## YIn7P8 in P4/mmm, no. 123, long dopant–dopant distance
r²SCAN results
remark: doubtful
E_int of the pair (< 0 for attraction): -0.013 eV

## In3Ga2AlGeSb5 in C2, close pair
r²SCAN results
E_int of the pair (< 0 for attraction): 0.072 eV

## Pb8Sn4S9BrSe2 in Cm, no. 8, near configuration
rVV10 results
remark: doubtful: a label or description may not fit the structure that was computed
E_int of the pair (< 0 for attraction): 0.407 eV

## AlSn5Ge8Te14 in P1, no. 1, near configuration
MACE-MPA-0 (machine-learned potential) results
remark: doubtful: the cells may differ in a second way, such as a distortion that only some of them made, so their differences needn't come from the stated change
E_int of the pair (< 0 for attraction): -0.029 eV